With r²SCAN+rVV10, we obtain for Fm-3m rhodium(100) covered by Pnma chrome carbide (001) a work of separation of 6.07 J m⁻², a minimum interfacial distance of 2.15 Å and a contact potential of -0.25 eV. With r²SCAN+rVV10, we obtain for Ru(0001) on N-ended Ta2N(11−21) (ε-Fe2N structure) (remark: this method failed its lab check) a work of separation of 3.57 J m⁻², a work of adhesion (limited to the metal's work of cohesion) of 3.57 J m⁻² and a contact angle of 84 deg. With r²SCAN+rVV10, we obtain for I4_1/amd scandium phosphate (100) covered by I4_1/a barium tungstate (101) a work of separation of 0.66 J m⁻², a minimum interfacial distance of 2.07 Å and an interface dipole of -2.86 eV. Calculations on the β-Al0.75In0.25GaO3/β-Al0.5In0.5GaO3 heterojunction, strained to β-Al0.75In0.25GaO3 (010) with a dielectric-dependent hybrid+SOC yield a band offset CBM(second layer) − CBM(first layer) of -0.636 eV, a calculated E_g(first layer) of 5.548 eV and a calculated E_g(second layer) of 4.700 eV. Calculations on amorphous Si0.8Zr0.2O1.45N0.36 on GaN with DFT-r2SCAN (remark: a learned potential made the glass) yield a mass density of the insulator of 2.902 g/cm3 and an insulator ε_∞ of 2.856. With r²SCAN+rVV10 with HSE06 band edges, we obtain for Pt3Sn(111) on SrHfO3(001) (orthorhombic perovskite structure) an n-type SBH of 2.73 eV. Calculations on a bilayer with germanium monohydride on top of antimonene with HSE06 with r²SCAN's spin-orbit shift yield a calculated E_g(bottom layer) of 1.466 eV and a calculated E_g(top layer) of 1.952 eV. Calculations on the silicon(001)/iridium monosilicide interface, with segregated Pd with DFT-r2SCAN yield an interface energy per unit area of 0.98 J m⁻². With r²SCAN+rVV10 with HSE06 band edges, we obtain for Fm-3m YP(100) on P41212 SiO2(001) (remark: this method failed a lab check: a barrier's change between two metals on one substrate) an n-type SBH of 3.37 eV and a p-type SBH of 4.19 eV. With DFT-r2SCAN, we obtain for the InAlAs2(001)/Ti2AlC interface an interface energy per unit area of 0.07 J m⁻². Calculations on P4/mmm MnIr(110) on I4/mcm Ba3TiS5(001) with r²SCAN+rVV10 with HSE06 band edges (remark: this method failed a lab check: a barrier's change between two metals on one substrate) yield an n-type SBH of 0.80 eV and a p-type SBH of 1.40 eV. With r²SCAN+rVV10, we obtain for P-1 In4Sn3O12(001) covered by P6_422 tantalum disilicide (0001) a minimum interfacial distance of 1.70 Å and an interface dipole of -0.76 eV. Calculations on P6_3/mmc molybdenum diselenide (0001) covered by Cmcm CaTi2O4(001) with r²SCAN+rVV10 (remark: this method failed a lab check: work of separation) yield a work of separation of 1.18 J m⁻². Calculations on interfacial O interstitial, TiSi(111) on Si(001) (1.12×10¹⁴/cm²) with DFT-HSE06 (remark: another sort of site lies lower; this method puts another site lower; an idealized interface; the same calculation in r2SCAN failed its lab check) yield an interfacial segregation energy (Si bulk reference) of -0.55 eV, an energy of segregation to the interface from within TiSi of -1.92 eV, a relative solute energy in bulk TiSi (solute in bulk Si taken as zero) of 1.37 eV and an n-SBH shift relative to the undoped interface of 0.02 eV. Calculations on P-3m1 GST(0001) covered by P4_2/nmc hafnium oxide (101) with r²SCAN+rVV10 with HSE06 band edges yield a band offset VBM(film) − VBM(substrate) of -3.38 eV and a band offset CBM(film) − CBM(substrate) of 2.59 eV. With r²SCAN+rVV10, we obtain for P6/mmm lithium nitride (10-10) covered by P-4m2 AlInP2(100) [zincblende (110)] a work of separation of 1.46 J m⁻², a minimum interfacial distance of 1.83 Å and an interface dipole of 1.72 eV. Calculations on a bilayer with hafnium triselenide on top of hafnium diselenide with r²SCAN+rVV10 yield an interlayer binding energy per unit area of 15.09 meV/Å², an interlayer distance of 3.503 Å and an interface dipole of -0.063 eV. With DFT-HSE06, we obtain for P-4m2 InGaAs2(001) [zincblende (100)] covered by F-43m indium phosphide (100), coincidence cell 4 (remark: not checked against measurements) a band offset VBM(film) − VBM(substrate) of -0.46 eV and a band offset CBM(film) − CBM(substrate) of 0.34 eV. With r²SCAN+rVV10 with HSE06 band edges, we obtain for a P4/mmm BaNb4O6(001) contact on Fm-3m lithium fluoride (100) (remark: this method failed a lab check: a barrier's change between two metals on one substrate) an n-type SBH of 5.15 eV and a p-type SBH of 6.70 eV. With r²SCAN+rVV10, we obtain for Fm-3m Mg2Sn(111) on P-3m1 La2O3(0001) a work of separation of 1.10 J m⁻², a minimum interfacial distance of 2.01 Å and an interface dipole of 0.64 eV. Calculations on ScSi on Ge(111) with r²SCAN with HSE06 band edges yield an n-type SBH of 0.37 eV and a p-type SBH of 0.28 eV. With r²SCAN+rVV10 with HSE06 band edges, we obtain for Pna2_1 beryllium silicon nitride (010) covered by Pca2_1 zirconia(110) a band offset VBM(film) − VBM(substrate) of -1.56 eV and a band offset CBM(film) − CBM(substrate) of -2.57 eV. Calculations on substitutional In on the Si site at the MoSi2(110)/Si(001) interface (1.12×10¹⁴/cm²) with DFT-HSE06 (remark: an idealized interface; the same calculation in r2SCAN failed its lab check) yield a Schottky barrier height for electrons, φ_Bn of 0.85 eV and a Schottky barrier height for holes of 0.30 eV. With HSE06+SOC, we obtain for the In0.375Al0.4375Ga0.1875As/indium phosphide heterojunction, strained to InP (001) a band offset CBM(second layer) − CBM(first layer) of -0.151 eV, a band offset VBM(first layer) − VBM(second layer) of 0.260 eV, a calculated E_g(first layer) of 1.276 eV and a calculated E_g(second layer) of 1.384 eV. Calculations on SnSe2 on MgAl2S4 with r²SCAN+rVV10 yield an interlayer binding energy per unit area of 12.21 meV/Å², an interlayer distance of 3.574 Å and an interface dipole of 0.061 eV. With r²SCAN+rVV10, we obtain for P4/nmm SrTiN2(001) covered by Pm-3m TiIr3(100) (remark: this method failed a lab check: work of separation) a work of separation of 2.06 J m⁻². Calculations on the osmium(0001)/strontium oxide (110) (rock salt structure) interface with r²SCAN+rVV10 yield an interfacial distance of 2.27 Å. Calculations on monolayer TiS3 on Sn(100) with r²SCAN+rVV10 yield an unrelaxed work of adhesion of 0.429 J m⁻², an interlayer distance of 3.309 Å, a WF of the contact of 4.200 eV and a vacuum level change (sheet-covered minus bare surface) of 0.770 eV. Calculations on I4/mmm TiAl3(001) on Amm2 BaTiO3(010) with r²SCAN+rVV10 with HSE06 band edges (remark: this method failed a lab check: a barrier's change between two metals on one substrate) yield an n-type SBH of 0.15 eV and a p-type SBH of 3.36 eV. With dielectric-dependent PBE0, we obtain for 4H-SiC covered by amorphous Sn0.6Hf0.4O2 (remark: a learned potential made the glass) a calculated E_g,ins of 4.153 eV. With DFT-r2SCAN, we obtain for the 3C-SiC(001)/Ti2Cu3 interface an interface energy per unit area of 0.42 J m⁻². With HSE06 with r²SCAN's spin-orbit shift, we obtain for a bilayer with MoTeSe on top of germanium selenide a calculated E_g(bottom layer) of 1.819 eV and a calculated E_g(top layer) of 1.592 eV.